| Formula | System | Theory | Remark | Bader charge on Sn at the site of attack [e] | Bader charge of the leaving oxygen [e] | q_Bader(O of the molecule) [e] | Bader charge q(H) of the transferred atom [e] |
|---|---|---|---|---|---|---|---|
| SnO₂ with an amorphous structure | reaction Sn-O + H2O → Sn-OH + H-O of one molecule with one Sn-O bond, product state for one 1.93 Å Sn–O bond chosen for a low-energy transition state, attacked Sn bonded to 5 O, leaving O bonded to 2 Sn with a bond angle of 128° | r2SCAN+rVV10 | a learned potential made the glass; other bonds change too; the attacked bond doesn't fully break | 2.60 | -1.30 | -1.33 | 0.66 |